InP (F-43m) with Be on 6.25% of the In sites (1.2×10²¹ cm⁻³), periodic array of neutral dopants, at the undoped r2SCAN+rVV10 lattice, no spin-orbit coupling / LAK on r2SCAN geometries (remark: not checked against measurements) / Fermi level below the valence band edge (undoped host with as many holes in jellium) 0.256 eV